Simulation summary

Formula  Space group  Functional  Result
Ga4Ir3NiLa2  P-4m2, #115  r2SCAN  mean atoms-in-molecules (AIM) charge on La 1.64 e; mean atoms-in-molecules (AIM) charge on Ni -0.29 e; mean atoms-in-molecules (AIM) charge on Ir -1.43 e; mean atoms-in-molecules (AIM) charge on Ga 0.33 e
BiMgCsPo3  P21/m, #11  r2SCAN+rVV10  mean atoms-in-molecules (AIM) charge on Cs 0.76 e; mean atoms-in-molecules (AIM) charge on Mg 1.56 e; mean atoms-in-molecules (AIM) charge on Bi 0.66 e; mean atoms-in-molecules (AIM) charge on Po -0.99 e
FeMn5Ta6  Immm, #71  r2SCAN  mean atoms-in-molecules (AIM) charge on Ta 0.76 e; mean atoms-in-molecules (AIM) charge on Mn -0.74 e; mean atoms-in-molecules (AIM) charge on Fe -0.85 e
Ni3Ca2Si5  Ibam, #72  r2SCAN  mean atoms-in-molecules (AIM) charge on Ca 1.35 e; mean atoms-in-molecules (AIM) charge on Ni -0.73 e; mean atoms-in-molecules (AIM) charge on Si -0.10 e
FrAlSe2  C2/c  r2SCAN+rVV10  mean atoms-in-molecules (AIM) charge on Fr 0.83 e; mean atoms-in-molecules (AIM) charge on Al 2.24 e; mean atoms-in-molecules (AIM) charge on Se -1.53 e
Sn2BaS3  Pm, #6  r2SCAN+rVV10  mean atoms-in-molecules (AIM) charge on Ba 1.44 e; mean atoms-in-molecules (AIM) charge on Sn 0.97 e; mean atoms-in-molecules (AIM) charge on S -1.13 e
PdIrRh6  C2/m, #12  r2SCAN  mean atoms-in-molecules (AIM) charge on Rh 0.04 e; mean atoms-in-molecules (AIM) charge on Ir -0.13 e; mean atoms-in-molecules (AIM) charge on Pd -0.10 e
ZnCu3Pd2  C2/m, #12  r2SCAN  mean atoms-in-molecules (AIM) charge on Pd -0.34 e; mean atoms-in-molecules (AIM) charge on Cu 0.07 e; mean atoms-in-molecules (AIM) charge on Zn 0.46 e
Ti2NiAs2  P63/mmc  r2SCAN  mean atoms-in-molecules (AIM) charge on Ti 1.45 e; mean atoms-in-molecules (AIM) charge on Ni -0.42 e; mean atoms-in-molecules (AIM) charge on As -1.23 e
Rh2CrAl  P4/mmm  r2SCAN  mean atoms-in-molecules (AIM) charge on Rh -1.44 e; mean atoms-in-molecules (AIM) charge on Cr 0.93 e; mean atoms-in-molecules (AIM) charge on Al 1.96 e
Au2Cs3F  Cmcm, #63  r2SCAN  mean atoms-in-molecules (AIM) charge on Cs 0.82 e; mean atoms-in-molecules (AIM) charge on Au -0.78 e; mean atoms-in-molecules (AIM) charge on F -0.88 e
SrLa2MgIr  P4/mmm  r2SCAN  mean atoms-in-molecules (AIM) charge on Sr 0.88 e; mean atoms-in-molecules (AIM) charge on La 0.71 e; mean atoms-in-molecules (AIM) charge on Mg 0.99 e; mean atoms-in-molecules (AIM) charge on Ir -3.23 e
AgCu4Sr  Cmmm, #65  r2SCAN  mean atoms-in-molecules (AIM) charge on Sr 1.37 e; mean atoms-in-molecules (AIM) charge on Cu -0.23 e; mean atoms-in-molecules (AIM) charge on Ag -0.44 e
AuPt2Te3  P-3m1, #164  r2SCAN  mean atoms-in-molecules (AIM) charge on Pt -0.40 e; mean atoms-in-molecules (AIM) charge on Au -0.08 e; mean atoms-in-molecules (AIM) charge on Te 0.29 e
AlGaNi  Pnma, #62  r2SCAN  mean atoms-in-molecules (AIM) charge on Ni -1.56 e; mean atoms-in-molecules (AIM) charge on Ga -0.14 e; mean atoms-in-molecules (AIM) charge on Al 1.70 e
CdTbCsTe3  Cmcm, #63  r2SCAN+rVV10  mean atoms-in-molecules (AIM) charge on Cs 0.79 e; mean atoms-in-molecules (AIM) charge on Tb 1.79 e; mean atoms-in-molecules (AIM) charge on Cd 0.48 e; mean atoms-in-molecules (AIM) charge on Te -1.02 e
V12ZnAl3  Pmmm  r2SCAN  mean atoms-in-molecules (AIM) charge on V 0.19 e; mean atoms-in-molecules (AIM) charge on Zn -1.13 e; mean atoms-in-molecules (AIM) charge on Al -0.40 e
Sc4VRu5  P4/mmm  r2SCAN  mean atoms-in-molecules (AIM) charge on Sc 1.48 e; mean atoms-in-molecules (AIM) charge on V 1.14 e; mean atoms-in-molecules (AIM) charge on Ru -1.41 e
FrNiCoF6  Imma  r2SCAN+U  mean atoms-in-molecules (AIM) charge on Fr 0.96 e; mean atoms-in-molecules (AIM) charge on Ni 1.53 e; mean atoms-in-molecules (AIM) charge on Co 2.00 e; mean atoms-in-molecules (AIM) charge on F -0.75 e
Al9MnSr  P63/mmc, #194  r2SCAN  mean atoms-in-molecules (AIM) charge on Sr 1.33 e; mean atoms-in-molecules (AIM) charge on Mn -4.03 e; mean atoms-in-molecules (AIM) charge on Al 0.30 e
Ni5GeB2  I4/mcm, #140  r2SCAN  mean atoms-in-molecules (AIM) charge on Ni 0.10 e; mean atoms-in-molecules (AIM) charge on Ge 0.00 e; mean atoms-in-molecules (AIM) charge on B -0.24 e
TaSe2Br2  P-1, #2  r2SCAN+rVV10  mean atoms-in-molecules (AIM) charge on Ta 1.74 e; mean atoms-in-molecules (AIM) charge on Se -0.30 e; mean atoms-in-molecules (AIM) charge on Br -0.57 e
CoLaC  P21/c, #14  r2SCAN  mean atoms-in-molecules (AIM) charge on La 1.32 e; mean atoms-in-molecules (AIM) charge on Co -0.04 e; mean atoms-in-molecules (AIM) charge on C -1.28 e
C2H6AlBr3Te  Pbcm  r2SCAN+rVV10  mean atoms-in-molecules (AIM) charge on Al 2.28 e; mean atoms-in-molecules (AIM) charge on C -0.37 e; mean atoms-in-molecules (AIM) charge on H 0.08 e; mean atoms-in-molecules (AIM) charge on Te 0.34 e; mean atoms-in-molecules (AIM) charge on Br -0.79 e